Calculated properties

formula, symmetry, functional, V/N [A^3/atom]
MgSn₃PbSe₅, "Cm, no. 8", r²SCAN, 26.8